Calculated properties

According to r2SCAN+D3(BJ), W3ReS4Se4 (space group P3m1) (+2% biaxial strain in the (0001) plane) has a lattice strain Δd/d_0 of the (0001) planes of -1.073 %.

At the DFT (PBEsol) level, TiMo2Ni9 (space group R3m, rhombohedral) (-0.5% uniaxial strain parallel to [0001]) shows an average strain perpendicular to the loading direction of 0.130 %.